Simulation summary

When the reaction In(C2H5)2* + F* → In vacancy + InF(C2H5)2(g) at a top In atom (originally bonded to 3 O and 3 F) on F-covered bixbyite In2O3(111) with 3.4 F atoms per nm² (1.78 nm² surface cell) is calculated with rev-vdW-DF2//r²SCAN+rVV10 (remark: not checked against measurements; a state may be metastable), the desorption energy of the etch product is 2.06 eV.
We ran harmonic transition-state theory on optB88-vdW//rev-vdW-DF2 on the reaction SiHF3* → SiF3* + H* on Ni/Si-terminated NiSi(111) (remark: the same calculation in rev-vdW-DF2 missed its lab check on barriers) and found that its log10 of the forward rate constant in s⁻¹ (200 °C) is 7.0, its log10 of the forward rate constant in s⁻¹ (300 °C) is 7.8, its log10 of the forward rate constant in s⁻¹ (400 °C) is 8.3, its log10 of the backward rate constant in s⁻¹ (300 °C, per site at unit coverages) is -1.1 and its log10 of the reaction probability per collision from the gas (300 °C) is -4.9.